r²SCAN+rVV10 gives La(111)/ZrC(110) a spacing of 2.30 Å. r²SCAN+rVV10 with HSE06 band edges predicts that F-43m NbFeSb(110) on Fd-3m Ge(110) has a valence offset (film less substrate) of -0.0942 eV and a conduction offset (film less substrate) of 0.491 eV.